non-crystalline In–Ga–Zn oxide with [In]:[Ga]:[Zn] = 1:1:2, O atom (bonded to 1 In, 1 Ga and 1 Zn at 1.85 to 2.08 Å), defect-free, quenched sample 7 by r²SCAN (remark: such values missed their lab check; a learned potential made the glass) -> quadrupole coupling C_Q of ¹⁷O 3.98 MHz, field-gradient asymmetry η 0.52
dimerized silicon (100)-(2×1) whose dimers each carry one hydrogen atom and one OH group, the latter always on the same side of the row, reaction O-H* + O-Sn(NMe2)3* → (O)2Sn(NMe2)2* + HNMe2 (later ligand exchange; following O-H* + Sn(NMe2)4 → O-Sn(NMe2)3* + HNMe2; the grafted Sn is bonded to one O of the surface), 1.18 nm² cell by r2SCAN+rVV10 (remark: its k-points omit Γ, so the gap may be too wide; may be largely strain) -> highest occupied level of the slab (after the step, with any gaseous product gone, relative to vacuum) -4.34 eV, lowest unoccupied level of the slab (after the step, with any gaseous product gone, relative to vacuum) -2.84 eV
non-polar orthorhombic (Pbcn) HfO2 with Sn on 6.25% of the cation sites, clamped to the polar phase's (001) plane at 0% biaxial strain, in its own lowest orientation, one quasi-random Hf30Sn2O64 cell by PBEsol (remark: not checked against measurements) -> calculated band gap (counting any defect levels) 4.1 eV
w-aluminum nitride, pair made of a Ca atom occupying an Al lattice site and a Ge atom occupying an Al lattice site, charge -1, spin 1/2, about C1 symmetry, nucleus: Al with 4 N at 1.83 to 1.90 Å, 3.27 Å from the atom with the most spin by HSE06 (remark: this charge is never the stable one; the isotropic part lacks core polarization) -> principal ²⁷Al hyperfine value (smallest in size) 24.0 MHz, principal ²⁷Al hyperfine value (middle in size) 24.2 MHz, principal ²⁷Al hyperfine value (largest in size) 31.1 MHz